Ca4GeN4 (P21/c) / DFT-r2SCAN / bulk modulus: 91 GPa
Hg$_{2}$MgAgF$_{8}$ (P$\bar{1}$) / DFT-HSE06 / calculated band gap E$_{g}$: 2.94 eV